| Crystal | Space group | Functional | Result |
|---|---|---|---|
| tetragonal Na$_5$S$_8$TaW | No. 81 | r2SCAN | crystallographic density D$_x$ 3.29 g/cm^3; energy relative to competing phases 26 meV per atom; cohesive energy 4.15 eV per atom |
| tetragonal GeLaRh | No. 129 | r2SCAN | crystallographic density D$_x$ 7.90 g/cm^3; cohesive energy 5.35 eV per atom; DOS(E$_F$) 0.519 per eV per atom |